First-principles data

SCAN run on Pt-Cu-Al compound PtCuAl [Fmmm, no. 69] (remark: doubtful) finished: density of states within about 0.2 eV of the Fermi level = 0.296 states/eV per atom